{"formula": "2H-AlN", "case": "Hg_Al, charge 0, spin 1/2, about C3v symmetry, nucleus: Al with 4 N at 1.89 to 1.92 Å, 7.17 Å from the atom with the most spin", "xc": "r²SCAN on HSE06 geometries", "remark": "the isotropic part lacks core polarization", "isotropic hyperfine parameter a for ²⁷Al [MHz]": 5.40, "²⁷Al dipolar hyperfine coupling b (A∥ = a_iso + 2b) [MHz]": 1.09}